Calculated properties

r²SCAN with independent particles and r²SCAN's gap run on chalcopyrite AgGaSe2, on the r2SCAN structure (remark: at long wavelengths) finished: refractive index = 2.83, birefringence = 0.0319 [experiment: refractive index 2.57 (chalcopyrite), size of the birefringence 0.0328 (ne < no)]
RPBE run on iridarsenite (IrAs2) finished: formation energy = -0.40 eV per atom